Simulation summary

We ran HISS on substitutional mercury on the titanium site in rutile (titanium dioxide) (N↑ − N↓ equivalent to 1 μB at q = -1 and 0 μB at q = -2) (remark: one charge is never the lowest (negative U); depends on the cell's size; such values missed their lab check) and found that its reorganisation energy λ for q = -1, starting at the q = -2 equilibrium geometry is 0.99 eV, its HR factor, q = -1, starting at the q = -2 geometry is 19, its effective vibrational energy ħΩ of the charge -1 state along the -1/-2 configuration coordinate is 45 meV, its reorganisation energy λ for q = -2, starting at the q = -1 equilibrium geometry is 1.08 eV, its HR factor, q = -2, starting at the q = -1 geometry is 22 and its effective vibrational energy ħΩ of the charge -2 state along the -1/-2 configuration coordinate is 44 meV.

When the reaction in water of the OH⁻ anion with the silicon nitride model compound Si(OH)₃-NHSiH₃ to break the Si–N bond (2 additional explicit water molecules, 1 M etchant, associative mechanism) is calculated with ωB97M-V/SMD//B3LYP-D4 (remark: this method missed its lab check; in ωB97M-V/SMD it lies below a neighboring minimum, so is no barrier from that side), the TS3 free energy vs. free reactants (H transfer with Si-N bond rupture, 25 °C) is 24.4 kJ/mol.

When a polar o-phase (Pca21) Hf₀.₅Zr₀.₅O₂ (001) film with 6 layers of metal ions and vacuum on both sides (polar axis: c, cation order: alternating Hf/Zr planes, HF uptake per face: 1 per 26 Å² cell, face labels: by as-cut polarization) is calculated with one-shot HSE06 on r2SCAN+rVV10 orbitals and geometries (remark: not checked against measurements; the film left that phase as it relaxed, and what it became depends on the search; rough, as the bare film leaves this phase), the integral adsorption energy per HF, starting from the uncovered film (negative for exothermic uptake) is -2.180 eV.

We ran DFT (r2SCAN) on an O atom (bonded to 3 Ga; 2.55 Å from the defect) at an O vacancy (charge +2; the missing O was bonded to 3 Ga; nearest metals Ga at 2.2 Å, Ga at 2.6 Å, Ga at 2.9 Å, Ga at 3.1 Å and Ga at 3.1 Å) in amorphous In-Ga-O with In:Ga = 1:5 (remark: not checked against measurements; a learned potential made the glass; without the cell's charged background, about 0.2 eV higher per unit of positive charge; with the core hole its sign may differ) and found that its initial-state chemical shift of the O 1s binding energy from its mean in the defect-free film is 1.23 eV and its initial-state oxygen 1s core-electron binding energy minus that of the same atom without the defect is 0.52 eV.

We ran DFT (r2SCAN) on an O atom (bonded to 3 Ga; 3.34 Å from the defect) at an O vacancy holding one H (charge -1; as H on metal; the missing O was bonded to 2 Ga and 2 Zn; nearest metals Ga at 1.6 Å, Ga at 2.1 Å, Zn at 2.4 Å, Zn at 3.3 Å and Zn at 3.4 Å) in amorphous Ga-Zn-O with Ga:Zn = 2:1 (remark: such values missed their lab check; a learned potential made the glass; metals trap two of the electrons; includes a lasting rearrangement of the glass) and found that its nuclear quadrupole coupling constant C_Q of ¹⁷O is 4.83 MHz and its quadrupolar asymmetry parameter ηQ is 0.28.

When an O atom (bonded to C and Si) of intact adsorbed Si(OEt)4 on monoclinic ZrO₂(-111) hydroxylated to 4.5 bridged OH groups/nm² (coverage 0.75 × 10¹⁴ cm⁻²) is calculated with r2SCAN ΔSCF on r2SCAN+rVV10 geometries (remark: not checked against measurements; a bond of the surface opens), the O 1s core-level shift relative to O bonded to C and Si in gas-phase TEOS is -0.78 eV, the initial-state part of the O 1s shift (relative to O bonded to C and Si in gaseous Si(OEt)4) is 0.29 eV and the final-state (screening) part of the O 1s shift (relative to O bonded to C and Si in gaseous Si(OEt)4) is -1.07 eV.

We ran DFT (r2SCAN) on diffusion of the pair of substitutional Cl and a vacancy on Ti sites along the (011) twin boundary in C54 TiSi2 (with a the shortest axis and c the longest) (remark: not checked against measurements; the defect's lowest form includes an antisite, and might come apart) and found that its barrier height for diffusive migration along [01-1] is 3.11 eV.

When substitutional calcium on the zinc site in cubic MgZn₇Se₈ (F-43m) (ordered alloy, 4-fold Se-coordinated 4b site, mean host bond length 2.47 Å, pure-element chemical potentials) is calculated with hybrid DFT (HSE06) (remark: not checked against measurements), the defect formation enthalpy with the Fermi energy at midgap is -1.48 eV, the thermodynamically stable charge state at EF = E_VBM + Eg/2 is 0.00 e and the charge-state 0 formation energy (EF at the VB maximum) is -1.48 eV.

We ran DFT (r2SCAN) on a Ga atom (bonded to 4 O; 3.74 Å from the defect) at an O vacancy (charge +2; the missing O was bonded to 2 Ga and 1 Zn; nearest metals Ga at 2.5 Å, Zn at 2.7 Å, Ga at 2.7 Å, Ga at 2.9 Å and Ga at 3.1 Å) in amorphous oxide with a metal composition of In:Ga:Zn = 1:2:1 (remark: such values missed their lab check; a learned potential made the glass) and found that its ⁷¹Ga NMR quadrupolar coupling parameter C_Q is -22.8 MHz and its quadrupolar asymmetry parameter ηQ is 0.66.

When magnesium on a lattice site next to a carbon vacancy in diamond (carbon) (charge -1, spin 3/2, about C2h symmetry, nucleus: Mg with 6 C at 2.06 to 2.09 Å, part of the defect, 2.08 Å from the atom with the most spin) is calculated with hybrid DFT (HSE06) (remark: the ground state is unsure; the isotropic part lacks core polarization), the ²⁵Mg isotropic hyperfine coupling constant is 9.71 MHz and the anisotropic ²⁵Mg hyperfine coupling constant b (A∥ = a + 2b) is -1.94 MHz.

When a Ga atom (bonded to 4 O; to 5 O without the defect; 2.68 Å from the defect) at an O vacancy holding one H (charge -1; as H on metal; the missing O was bonded to 2 In and 1 Ga; nearest metals In at 1.9 Å, In at 1.9 Å, Ga at 1.9 Å, In at 3.3 Å and Ga at 3.5 Å) in amorphous In-Ga-O with In:Ga = 1:2 is calculated with LAK on r2SCAN geometries (remark: such values missed their lab check; a learned potential made the glass; metals trap two of the electrons, and in HSE06 such forms are almost never as stable as charge +1), the ⁷¹Ga NMR quadrupolar coupling parameter C_Q is 29.7 MHz.

When a surface O atom (bonded to H and Zn, and to Al of the adsorbate; donating an H bond to O; 0.5 Å above the adsorbate-free surface's top heavy atom) beside the adsorbed product of the step O-H* + AlMe2(OiPr) → O-AlMe(OiPr)* + CH4 on ZnO(0001) (wurtzite, hydroxylated, 5.6 bridging OH/nm²) (coverage 0.92 × 10¹⁴ cm⁻²) is calculated with r2SCAN ΔSCF on r2SCAN+rVV10 geometries (remark: its lab check passed, but had no case like this; the slab has an unscreened polarization field; the slab's own field lowers the top's lines by roughly 0.2 eV against the substrate's; the product may have lower forms), the O 1s core-level binding energy (CLBE, from the surface's pre-adsorption vacuum level, aligned to one measured peak) is 534.43 eV, the O 1s CLS relative to the substrate component is 1.15 eV and the initial-state O 1s chemical shift referenced to the substrate signal is -0.20 eV.